Calculated properties

Formula	Space group	Theory	Result
tetragonal Mg$_{3}$Zn$_{2}$Te$_{5}$	I$\bar{4}$m2, #119	DFT (PBEsol)	V/N 31.2 A^3/atom
CdI2-type titanium ditelluride	-	vdW-DF2	lowest zone-centre optic mode frequency (negative when imaginary) 88.94 1/cm
rhombohedral CsI$_{2}$Cl	R$\bar{3}$m, #166	r²SCAN+D3(BJ)-ATM	ε$_{s}$ 11.1
monoclinic MgAgS$_{2}$O$_{6}$	C2/m, #12	r²SCAN+D3(BJ)	V/N 13.1 A^3/atom